With hybrid DFT (HSE06), we obtain for a (110) surface slab of SrMgLaIn (~14 Å thick, outermost In replaced by Pb) a work function of 3.30 eV.